When the a-HfO<sub>2</sub>–NbRu interface is calculated with DFT-r2SCAN (remark: a learned potential made the glass), the vacuum work function of the electrode cleaved from the insulator is 3.895 eV and the unrelaxed work of separation is 2.703 J/m².

We ran r2SCAN+rVV10 on AlF<sub>3</sub>(01−12) with a CuPd(110) overlayer and found that its interfacial distance is 2.21 Å.

We ran r2SCAN+rVV10 with HSE06 band edges on the cubic BaSnO<sub>3</sub>(110)/ferroelectric orthorhombic HfO<sub>2</sub>(110) interface and found that its VBO (BaSnO<sub>3</sub> − HfO<sub>2</sub>) is 0.49 eV and its CBO (BaSnO<sub>3</sub> − HfO<sub>2</sub>) is -2.96 eV.

We ran r2SCAN with HSE06 band edges on SrGe on α-Ga2O3(0001) (remark: this method failed its lab check) and found that its n-type SBH is 0.15 eV and its p-type SBH is 4.47 eV.

When ScGe on top of 4H-SiC(000-1) is calculated with r2SCAN with HSE06 band edges (remark: this method failed its lab check), the n-type SBH is 1.55 eV and the p-type SBH is 1.59 eV.

When Er<sub>2</sub>Pt on top of Si(110) is calculated with r2SCAN with HSE06 band edges (remark: this method failed its lab check; 4f levels left out), the n-type SBH is 0.43 eV and the p-type SBH is 0.69 eV.

We ran r2SCAN+rVV10 on Sr-terminated SrSnO<sub>3</sub>(010) with an Ir(111) overlayer (remark: this method failed a lab check: a work of adhesion's change between two substrates) and found that its reversible work per unit area to separate the interface into two free surfaces is 0.93 J/m², its work of adhesion (capped at twice the metal surface energy) is 0.93 J/m² and its wetting angle θ is 133 deg.

We ran r2SCAN+rVV10 with HSE06 band edges on a tetragonal ZrAl<sub>3</sub>(001) contact on tetragonal ThOTe(001) (remark: this method failed a lab check: a barrier's change between two metals on one substrate) and found that its n-type SBH is -0.33 eV and its p-type SBH is 0.87 eV.